Simulation summary

formula	system	functional	remark	Ti effective coordination number	maximum Ti displacement from the ideal position [angstrom]	average distance from Zr to its bonded neighbors [angstrom]	shortest bond distance involving zirconium [angstrom]	Zr effective coordination number	maximum Zr displacement from the ideal position [angstrom]
perovskite-type BaTiO3/BaZrO3 superlattice with (001) interfaces	2 and 2 cation planes in turn, stress-free, space group Pnc2	r2SCAN+rVV10	not checked against measurements	4.4	0.26	2.088	2.070	6	0.09